First-principles data

Formula & Space group & Method & Net moment [μB/atom] \\
\hline
Li2BaGeO4 & I-42m, #121 & HSE06 & 0.00 \\
CsTi2NTe2 & P4/mmm, #123 & r2SCAN+rVV10 & 0.00 \\